Computed values

Calculations on TaCu4O4 (P2, No. 3) with DFT-r2SCAN yield a volume of 13 Å³ per atom.
Calculations on Al8MnB18 (R-3m, No. 166) with DFT-r2SCAN (remark: the magnetic order is undecided) yield a largest atomic moment of 3.45 μB, a magnetisation of 0.19 T and a size of the spin polarisation at Fermi level of 29 %.
With DFT-r2SCAN, we obtain for the (001) surface of BaB3C2N (Cmcm, No. 63) a surface energy of 0.8 J/m².
Calculations on the (10-14) surface of NaScTe2 (R-3m) with r²SCAN+rVV10 yield an ionization energy of 4.9 eV.
Calculations on VB2O4 (P21/c) with r²SCAN+DMFT at 600 K yield a magnetic ions' share of the states at the poorer edge of the gap by DMFT, taken as 0 if there is no gap or a wide band sets it of 88 %.
Calculations on Mo2Ta2C3 (R-3m, No. 166) with the RPA on the bulk modulus (on r²SCAN's orbitals) yield a bulk modulus by the RPA of 299 GPa.
Calculations on Cu2Ag2O3 (I41/amd, No. 141) with r²SCAN+U (remark: not an altermagnet) yield a spin polarisation of a current along its best direction of 0.00 %, a largest altermagnetic splitting of 0.00 eV and a mean altermagnetic splitting of 0.000 eV.
Calculations on Ti2Sc2O7 (Amm2, No. 38) with DFT-r2SCAN yield a magnetic moment of 0.0 μB per atom.
With DFT-r2SCAN, we obtain for BaAg6K4F24 (P1, No. 1) a volume of 17 Å³ per atom.
Calculations on CuCoO5As (P-1, No. 2) with r²SCAN+U+rVV10 yield a density of 5.35 g/cm³, an energy above competing phases of 65 meV/atom and a states at Fermi level of 0.17 per eV per atom.
Calculations on As2TeS2 (P21/c, No. 14) with r²SCAN+rVV10 yield a magnetic moment of 0.0 μB per atom.
Calculations on IrGdSi (P213, No. 198) with DFT-r2SCAN (remark: the magnetic order is undecided) yield a largest atomic moment of 7.07 μB, a magnetisation of 0.00 T, a size of the spin polarisation at Fermi level of 0.00 % and a lead of parallel spins over the best other order of -6 meV per magnetic atom.
Calculations on TiMnCu2O6 (P1, No. 1) with r²SCAN+U yield a formation energy of -1.8 eV per atom.
Calculations on GeSb2S7 (P1, No. 1) with r²SCAN+rVV10 yield a density of 3.46 g/cm³, an energy above competing phases of 42 meV/atom and a cohesive energy of 3.36 eV/atom.
Calculations on lithium metaborate (Cc, No. 9) with DFT-r2SCAN yield a formation energy of -2.6 eV per atom. In the lab, LiBO2 (P21/c) shows a formation enthalpy of -1019.2 kJ/mol (298.15 K).
With DFT-r2SCAN, we obtain for rutile iron dioxide a largest atomic moment of 2.93 μB, a magnetisation of 0.00 T and a lead of parallel spins over the best other order of -198.3 meV per magnetic atom.